[r2SCAN+U] β-iron(II) sulfate(011) slab, outermost layer a half-occupied layer of FeO2, subsurface O: surface energy = 0.6 J/m²
[DFT (r2SCAN)] Yb3AuIn3Ge2(10-10) slab (P-62m, no. 189), outermost layer Yb, subsurface Ge: surface energy = 0.9 J/m²
[DFT (r2SCAN)] Ga3AlO6 (P-1), (011) surface, ending in Ga over O: surface energy = 1.2 J/m²
[r2SCAN+rVV10] C5H6N3NaO7 (P21/m), (011) surface, ending in half a plane of H over O, half a plane of H and Na: surface energy = 0.3 J/m²
[DFT (r2SCAN)] cubic lanthana(201) slab (Ia-3, no. 206), outermost layer La, subsurface La and 2 O: surface energy = 1.2 J/m²
[DFT (r2SCAN)] Ag2ZnSiO4(110) slab (I-4, no. 82), outermost layer a half-occupied layer of AgZn, subsurface O: surface energy = 1.0 J/m²
[r2SCAN+rVV10] C24H32CuN4O6 (P-1), (111) surface, ending in H over half a plane of H, C (out of CH), C (out of CH), H, half a plane of C, C, H, H (out of CH), H (out of CH), C, CO, half a plane of H and C2H3ON: surface energy = 0.2 J/m²
[DFT (r2SCAN)] Bi6NbO12(21-34) slab (R-3, no. 148), outermost layer 4 O, subsurface Bi6NbO4: surface energy = 0.5 J/m²